Simulation summary

A surface Zn atom (bonded to 3 O, and to Cl of the adsorbate; 0.8 Å below the adsorbate-free surface's top heavy atom) beside intact adsorbed Si2Cl6 on amorphous InGaZnO4 surface at a coverage of 6.9 OH per nm² (areal coverage of 0.86 per square nanometer) was studied in r2SCAN+rVV10 (remark: one small patch, and a learned potential made the glass; the surface is metastable, as it has a lower form; at best metastable, as a reacted form is lower; a bond of the surface opens), where its shortest Zn–O bond length equals 1.84 angstrom, its distance from Zn to its farthest bonded O neighbor equals 2.11 angstrom and its surface–adsorbate Zn–Cl bond length equals 2.56 angstrom.